monoclinic aluminium niobate, biaxially strained by -3% in the (001) plane | SevenNet-l3i5 (machine-learned potential) | strain energy: 23.95 meV per atom | mean in-plane stress (negative in compression): -10.80 GPa
GeSi7C8 (#156), under +2.25% shear between [1-100] and [0001] | GFN1-xTB (tight binding) | strain energy: 1.999 meV per atom | shear component of the stress tensor: 2.491 GPa